the (100) TiMo<sub>5</sub> surface (P2/m, No. 10) (11.0 Å thick film) was studied in EAM (force field), where its surface energy equals 2.59 J/m2. the (010) M'-lutetium orthotantalate surface (5.4 Å thick film) was studied in MACE-MPA-0 (machine-learned potential), where its surface energy equals 0.66 J/m2. the (010) WMoGeSi<sub>3</sub> surface (Amm2, No. 38) (9.2 Å thick film) was studied in PET-OMat-S (machine-learned potential), where its surface energy equals 1.84 J/m2. Within DFT (r2SCAN), the (100) TiAg surface (P4/nmm, No. 129) (4.3 Å thick film) is found to have a surface energy of 1.84 J/m2. the (10-11) hcp rhenium surface (P6<sub>3</sub>/mmc, No. 194) (10.5 Å thick film) was studied in DFT (r2SCAN) (remark: doubtful: it includes the strain energy of another functional's geometry), where its surface energy equals 3.51 J/m2. the (001) MnP-type nickel monosilicide surface (Pnma, No. 62) (11.0 Å thick film) was studied in DFT (PBE) (remark: doubtful: it includes the strain energy of another functional's geometry), where its surface energy equals 1.87 J/m2. Within DFT (PBE), the (11-20) TiHfCN surface (R3m, No. 160) (6.3 Å thick film) is found to have a surface energy of 2.99 J/m2. Within vdW-DF-C09, the (0001) Mn<sub>3</sub>Sn surface (P6<sub>3</sub>/mmc, No. 194) (8.5 Å thick film) (remark: doubtful: it includes the strain energy of another functional's geometry) is found to have a surface energy of 2.22 J/m2. Within DFT (LDA), the (010) ScNbSi<sub>4</sub> surface (Amm2, No. 38) (3.6 Å thick film) (remark: doubtful: it includes the strain energy of another functional's geometry) is found to have a surface energy of 2.08 J/m2. the (11-20) antimony arsenide surface (R3m, No. 160) (10.1 Å thick film) was studied in CHGNet 0.3.0 (machine-learned potential), where its surface energy equals 0.12 J/m2. the (001) OI-hafnium(IV) oxide surface (15.1 Å thick film) was studied in DFT (PBEsol), where its surface energy equals 1.82 J/m2. Within AM05, the (010) orthorhombic platinum monosilicide surface (Pnma, No. 62) (5.5 Å thick film) is found to have a surface energy of 1.81 J/m2. the (110) FeCo surface (Pm-3m, No. 221) (11.9 Å thick film) was studied in EAM (force field), where its surface energy equals 1.75 J/m2. Within MACE-MPA-0 (machine-learned potential), the (100) surface of Fe2As (P4/nmm) (5.4 Å film) is found to have a surface energy of 1.37 J/m2. Within SCAN, the (010) Ga<sub>3</sub>Al<sub>2</sub>AsSb<sub>4</sub> surface (Cm, No. 8) (6.4 Å thick film) (remark: doubtful: it includes the strain energy of another functional's geometry) is found to have a surface energy of 0.67 J/m2. the (010) AlIn<sub>5</sub>As<sub>6</sub> surface (Cm, No. 8) (6.4 Å thick film) was studied in DFT (PBEsol), where its surface energy equals 0.60 J/m2. the (11-20) yttrium hypocarbide electride surface (5.4 Å thick film) was studied in DFT (r2SCAN) (remark: doubtful: it includes the strain energy of another functional's geometry), where its surface energy equals 1.51 J/m2. the (001) C49-titanium disilicide surface (3.6 Å thick film) was studied in MACE-MPA-0 (machine-learned potential), where its surface energy equals 1.68 J/m2. the (11-20) CdZnO<sub>2</sub> surface (P3m1, No. 156) (5.1 Å thick film) was studied in DFT (r2SCAN) (remark: doubtful: it includes the strain energy of another functional's geometry), where its surface energy equals 0.92 J/m2. the (11-20) ScInN<sub>2</sub> surface (R-3m, No. 166) (4.9 Å thick film) was studied in DFT (r2SCAN), where its surface energy equals 2.48 J/m2. Within PET-OMAD-S (machine-learned potential), the (010) molybdenum digermanide surface (Pnma, No. 62) (5.2 Å thick film) is found to have a surface energy of 1.95 J/m2. Within DFT (LDA), the (010) surface of BaAg2SnS4 (I222) (3.6 Å film) (remark: doubtful: it includes the strain energy of another functional's geometry) is found to have a surface energy of 0.36 J/m2. Within DFT (r2SCAN), the (001) rock-salt zirconium(IV) carbide surface (Fm-3m, No. 225) (11.8 Å thick film) (remark: doubtful: it includes the strain energy of another functional's geometry) is found to have a surface energy of 1.72 J/m2. Experimentally, ZrC (Fm-3m) has a mean surface energy of 0.9 J/m². The (11-20) surface of InAlNSb (P3m1) (7.7 Å film) was studied in DFT (PBEsol), where its surface energy equals 0.22 J/m2. Within DFT (PBE), the (001) B1 lanthanum monophosphide surface (12.1 Å thick film) is found to have a surface energy of 0.59 J/m2. the (11-20) CdZnS<sub>2</sub> surface (P3m1, No. 156) (9.8 Å thick film) was studied in PBE+D3 (remark: doubtful: it includes the strain energy of another functional's geometry), where its surface energy equals 0.62 J/m2. the (010) BaSnS<sub>2</sub> surface (P2<sub>1</sub>/c, No. 14) (12.0 Å thick film) was studied in DFT (r2SCAN) (remark: doubtful: it includes the strain energy of another functional's geometry), where its surface energy equals 0.24 J/m2. the (001) rock-salt thallium monoiodide surface (7.1 Å thick film) was studied in PET-OMat-S (machine-learned potential), where its surface energy equals 0.04 J/m2. Within DFT (PBE), the (010) iridium sesquiselenide surface (Pbcn, No. 60) (9.5 Å thick film) (remark: doubtful: it includes the strain energy of another functional's geometry) is found to have a surface energy of 1.06 J/m2. the (0001) Li<sub>3</sub>Ga<sub>2</sub> surface (R-3m, No. 166) (13.8 Å thick film) was studied in MS2 (remark: doubtful: it includes the strain energy of another functional's geometry), where its surface energy equals 1.98 J/m2. the (111) Ta<sub>3</sub>Cu surface (Pm-3m, No. 221) (4.6 Å thick film) was studied in PET-OMAD-S (machine-learned potential), where its surface energy equals 2.41 J/m2. Within DFT (PBE), the (110) HfTi<sub>2</sub> surface (C2/m, No. 12) (11.5 Å thick film) (remark: doubtful: it includes the strain energy of another functional's geometry) is found to have a surface energy of 1.92 J/m2.